Computed values

Calculations on C14H6Cl2F4N6 [No. 14] with r²SCAN+rVV10 shifted to the HSE06 gap yield a calculated blueshift of the absorption onset from the bandgap of 0.00 eV, a lowest photon energy with direct absorption coefficient α_dir ≥ 10 μm⁻¹ of 2.67 eV, a linear absorption coefficient (direct transitions, 589 nm) of 0.00 per μm and a photovoltaic efficiency limit of a 0.5 μm film from direct optical transitions of 9.5 %.
With r2SCAN, we obtain for Zn7Al2 [P-31m] an ωp of 9.36 eV, a root-mean-square Fermi velocity of 13.4 ×10⁵ m/s, a ρλ of 7.99 ×10⁻¹⁶ Ω m², an ωp,min of 8.67 eV, a maximum plasma frequency of 9.68 eV and a best-axis ρλ of 7.64 ×10⁻¹⁶ Ω m².